DFT results

Q: What does r2SCAN+U give for La$_{2}$CuCoO$_{6}$ (P2$_{1}$/c)?
A: The formation enthalpy is -2.45 eV per atom.